compound & system & theory & remark & result \\
\hline
an adlayer of atomic I on Si/Ti-terminated C54-TiSi2(131) (axes a < b < c) & 1.11 nm² cell & RPBE//rev-vdW-DF2 & not checked against measurements & integral formation energy per adsorbate at 0.9 nm⁻², referred to gaseous I2 -1.70 eV; integral formation energy per adsorbate at 1.8 nm⁻², referred to gaseous I2 -1.66 eV; integral formation energy per adsorbate at 2.7 nm⁻², referred to gaseous I2 -1.64 eV; integral formation energy per adsorbate at 3.6 nm⁻², referred to gaseous I2 -1.53 eV; integral formation energy per adsorbate at 4.5 nm⁻², referred to gaseous I2 -1.47 eV; integral formation energy per adsorbate at 5.4 nm⁻², referred to gaseous I2 -1.42 eV \\
an adlayer of SiF on Mo(321) & 1.11 nm² cell & optB88-vdW//rev-vdW-DF2 & - & mean energy of formation per adspecies at a surface density of 11.7 nm⁻², relative to HF(g), SiH4(g) and H2(g) -2.32 eV \\